Calculated properties

GeSc₂Se₄ [I4̄m2] / r2SCAN0 / calculated VBM–CBM gap: 2.21 eV
PtSe2, sheet / DFT-PBE / CBM depth below vacuum: 4.33 eV
α-plumbic oxide(1 0 0) surface, 5.1 Å film / DFT-r2SCAN / surface energy per unit area: 1.19 J/m2
fcc Ir [Fm-3m], Ru substituting for Ir, 1 in 27 / DFT-PBE / a-axis lattice constant: 3.869 angstrom / average bond length at the dopant site (12 nearest neighbors): 2.721 angstrom / per-atom volume change ΔV/V0: -0.228 %
SnGeBi₄Te₈ [Cm] / PET-OMAD-S+D3(BJ) (machine-learned potential) / B0: 44 GPa
Ti₄C₃N [R3̄m], neutral N vacancy (V_N), 32-atom cell, from the pure elements / DFT-PBE / defect formation energy: 2.65 eV
In6As5Sb [Cm] / RPBE+D3 / calculated VBM–CBM gap: 0.00 eV
InGaAlP₃ [P3m1] / DFT-PBEsol / me*: 0.13 m_e
ordered W₀.₅Mo₀.₅Te₂ [Cm], two-dimensional crystal, 1 layer / HSE06@PBE / CBM depth below vacuum: 3.22 eV
rutile tungsten(IV) oxide(0 0 1) surface, 4.0 Å film / DFT-PBE / E_vac − EF: 3.10 eV; vs experiment: WO2 (P21/c): work function = 4.95 eV
In₂AlGaO₆ [R3] / DFT-PBEsol / harmonic average of the effective mass of holes over crystal directions: 1.674 m_e / energy of mixing ΔE_mix (reference states: InGaO₃ and InAlO₃, both in space group R3c): 3.814 meV per atom
ferroelectric orthorhombic zirconium(IV) oxide(1 0 0) surface, 5.3 Å film / DFT-PBEsol / surface energy per unit area: 1.28 J/m2; vs experiment: ZrO2 (amorphous): mean surface energy = 0.7 J/m² (surface enthalpy, derived from calorimetric data)